Simulation summary

r2SCAN meta-GGA gives La3FePbO8 [Cmcm] a total magnetic moment per atom of 0.39 Bohr magnetons per atom.

DFT (PBEsol) gives KLiS2 [P63/mmc] a direction-averaged hole mass m_h (harmonic mean) of 0.983 m_0.

DFT (PBEsol) predicts that Al2LiNaO4 [C2/m, #12] has a min. Al–1NN distance of 1.907 Å and a first-shell Al bond distance (max.) of 1.952 Å.

DFT (PBEsol) gives PtZrSiP [P4/nmm, #129] an a-axis lattice constant of 3.704 Å, a lattice constant c of 9.287 Å, a volumetric mass density of 9.000 g/cm^3 and a ⟨d_NN⟩ of 2.608 Å.

revPBE gives delta-titanium(III) nitride (+3% biaxial strain in (001), no Poisson relaxation) a density of states N(E) averaged over approximately E_F ± 0.2 eV of 0.465 states/eV per atom and an average v_F of 6.531 10⁵ m/s.

DFT (PBE) predicts that TiTa2Nb2Ru5 [P4/mmm] has an E_form of -0.36 eV atom⁻¹.

AM05 predicts that Nb2CN [P4/nmm, #129] ([001] axis strained uniaxially by +1.5%) has a density of states N(E) averaged over approximately E_F ± 0.2 eV of 0.431 states/eV per atom.

MACE-MPA-0 (machine-learned potential) gives AuPtFe6 [P4/mmm, #123] a bulk modulus B of 160 GPa.

PET-OMat-S (machine-learned potential) predicts that AlAuTe2 [R3m, #160] has a V/N of 31.7 Å^3/atom.

revPBE predicts that Pb2ZrSnO6 [R3m] has a V/N of 15.1 Å^3/atom.

DFT (PBEsol) gives AgFeF4 [Cmmm] (-0.5% uniaxial strain along [100]) an a-axis lattice constant of 7.269 Å, a cell length b of 7.408 Å, a lattice constant c of 3.134 Å, a volumetric mass density of 4.717 g/cm^3, a ⟨d_NN⟩ of 2.006 Å and a min. Fe–1NN distance of 1.885 Å.

PET-OMat-S (machine-learned potential) predicts that TaSi3C2Ge2 [Pm, #6] has a lowest zone-center optical phonon frequency (negative if imaginary) of 40.27 cm-1.

PET-OMat-S+D3(BJ) (machine-learned potential) gives InAlCdTe4 [I-4, #82] (pressure: 3 GPa) a V/N of 30.4 Å^3/atom.

DFT (PBEsol) gives corundum-type dititanium trioxide (remark: doubtful) a density of states N(E) averaged over approximately E_F ± 0.2 eV of 0.406 states/eV per atom.

HSE06@PBE gives anti-Ruddlesden–Popper Ca4As2O [I4/mmm] a calculated lowest direct band-gap energy E_dir of 2.373 eV.

DFT (PBEsol) predicts that Cr2AlCuS6 [R3, #146] has a total magnetic moment per atom of 0.41 Bohr magnetons per atom.